DFT results

We ran HSE06 hybrid DFT on O interstitial in a stack of monoclinic HfO2(001) between two TiN(111) electrodes (0.9 Å from the electrode's outer plane at interface 1, 6.3×10¹³ per cm²) (remark: one site in one model) and found that its defect-induced gain in Bader electrons of the electrode is -0.86 and its QTAIM atomic charge of O is -1.38 e.